First-principles data

Al$_{2}$S$_{3}$ [R-3c, #167], (10-11) face, 5.0 Å thin film by r²SCAN+D4 → ionization energy 6.50 eV
TiHf$_{2}$NbSi$_{4}$ [Pmmm, #47] by r2SCAN meta-GGA → lattice constant a 3.735 Å, b lattice parameter 4.615 Å, unit-cell parameter c 7.537 Å, mass density 7.799 g/cc, mean NN distance 2.628 Å, mean bond length at the Ti site for 4-fold coordination 2.591 Å
Sc$_{2}$InAlN$_{4}$ [P3m1, #156], (11-20) face, 5.2 Å thin film by HSEsol → computed direct band gap 2.191 eV
gamma′-AlCo$_{3}$ by DFT (PBEsol) → computed band-gap energy 0.00 eV
2H-SiC [P6$_{3}$mc, #186], (10-10) face, H-terminated 8.0 Å slab by PBE+D3 (remark: doubtful: it includes the strain energy of another functional's geometry) → surface energy γ relative to the bulk crystal and gas-phase H$_{2}$ 0.067 J/m²
RuNiAl2 [P4/mmm], Co substituting for Ru, 1 in 8 by DFT (PBE) → lattice constant a 2.990 Å, unit-cell parameter c 5.715 Å, average distance from the dopant site to its 14 nearest neighbors 2.700 Å, ΔV$_{atom}$/V$_{atom}$ -0.985 %
zinc-blende GaSb [F-43m], Se substituting for Sb, 1 in 16 by PBE+D3(BJ) → computed occupied-unoccupied gap 0.000 eV
In$_{4}$Al$_{2}$As$_{3}$Sb$_{3}$ [P3m1, #156], $\mathrm{Ge_{Sb}}$ (site 3 of 3), substituted fraction x = 1/9 by PBE+D3 (remark: doubtful: it includes the strain energy of another functional's geometry) → ΔE$_{sub}$ 0.80 eV
CdSb [Pbca], (010) surface, 12.2 Å film by DFT-LDA → surface energy 0.47 J/m²
MgZnO$_{2}$ [R3m, #160] by DFT (PBE) → lattice constant a 3.270 Å, unit-cell parameter c 15.90 Å, mass density 4.118 g/cc, mean NN distance 1.991 Å, minimum interatomic distance 1.986 Å
LiAgCl$_{2}$ [R3m, #160], (11-20) face, 4.0 Å thin film by HSE06 hybrid DFT → computed band-gap energy 4.76 eV
IrSbTe [Pca2$_{1}$, #29], (100) face, 6.4 Å thin film by DFT (PBEsol) → electron affinity (EA) 4.43 eV